Calculated properties

With DFT-HSE06, we obtain for KAg2AsO4 in No. 121 a calculated electronic band gap of 1.80 eV.